CdInAlSe4 (I-4) by r²SCAN+rVV10 -> G 17 GPa, Young's modulus (Y) 45 GPa
Cd2CP2O6Cl2·5H2O (P-1) by r²SCAN+rVV10 -> G 15 GPa, Young's modulus (Y) 38 GPa